Calculated properties

We ran r2SCAN+rVV10 on a shorted capacitor of polar (Pca21) HfO2 (001) between Ti-ended TiN(111) electrodes (8 cation planes thick, rock-salt TiN strained to fit the film, abrupt single-domain model, polarization counted from cubic fluorite, with 1 O added for each outermost cation at its top interface, polarized away from the top interface, at the interface that the polarization points away from) (remark: not checked against measurements) and found that its areal density of contacts from the film's O to the electrode's Ti is 43.3 per nm², its shortest length of contacts from the film's O to the electrode's Ti is 1.94 Å, its mean length of contacts from the film's O to the electrode's Ti is 2.12 Å, its areal density of contacts from the film's Hf to the electrode's Ti is 25.5 per nm², its shortest length of contacts from the film's Hf to the electrode's Ti is 3.01 Å and its mean length of contacts from the film's Hf to the electrode's Ti is 3.47 Å.